## B8 aluminum arsenide, uniaxial strain ε = -2% along [0001]
PBEsol results
D(E) averaged from about 0.2 eV below to about 0.2 eV above EF: 0.172 states/eV per atom
average band velocity magnitude at EF: 7.325 10⁵ m/s
energy relative to the unstrained structure: 1.954 meV atom⁻¹
uniaxial stress (tension positive): -2.121 GPa

## hexagonal RhCo6Al (P-6m2, hexagonal)
PBEsol+SOC results
D(E) averaged from about 0.2 eV below to about 0.2 eV above EF: 1.283 states/eV per atom
maximum atom-resolved spin moment: 1.472 Bohr magnetons
magnitude of the largest atomic orbital magnetic moment: 0.076 Bohr magnetons

## monoclinic LiS8 (Cm, monoclinic)
WC results
D(E) averaged from about 0.2 eV below to about 0.2 eV above EF: 0.203 states/eV per atom

## D0a Cu3Al
r²SCAN results
D(E) averaged from about 0.2 eV below to about 0.2 eV above EF: 0.300 states/eV per atom

## tetragonal Au5AgSb (P4/mmm, tetragonal), (100) biaxial strain, ε∥ = -4.5%, ε⊥ = 0
PBEsol results
D(E) averaged from about 0.2 eV below to about 0.2 eV above EF: 0.398 states/eV per atom
energy relative to the unstrained structure: 73.59 meV atom⁻¹
average in-plane normal stress (+ tensile, − compressive): -15.29 GPa

## tetragonal Co3Al2 (P4/mmm, tetragonal)
PBEsol results
D(E) averaged from about 0.2 eV below to about 0.2 eV above EF: 0.678 states/eV per atom
near-EF spin polarization: -28.66 %
maximum atom-resolved spin moment: 1.780 Bohr magnetons
magnetocrystalline anisotropy energy (positive for an easy axis): -0.018 meV atom⁻¹
magneto-crystalline anisotropy energy (MAE) per volume (positive values favour an easy axis): -0.252 MJ/m³
local orbital moment on the most magnetic species: 0.025 Bohr magnetons

## orthorhombic NiPd4In (Cmmm, orthorhombic), under 1.5 GPa
HSE06 results
D(E) averaged from about 0.2 eV below to about 0.2 eV above EF: 0.269 states/eV per atom
near-EF spin polarization: -1.37 %
maximum atom-resolved spin moment: 0.991 Bohr magnetons

## tetragonal CaPt2GaPb (P4/nmm, tetragonal), under biaxial strain of -2.4% in the (001) plane
PBEsol results
D(E) averaged from about 0.2 eV below to about 0.2 eV above EF: 0.454 states/eV per atom
average in-plane normal stress (+ tensile, − compressive): -2.227 GPa